Computed values

| formula | space group | system | theory | remark | surface formation energy [J/m^2] |
|---|---|---|---|---|---|
| Zr$_2$ZnN | R$\bar{3}$m | (11$\bar{2}$0)-oriented surface, film thickness 9.8 Å | r2SCAN+SOC | doubtful: it includes the strain energy of another functional's geometry | 1.9 |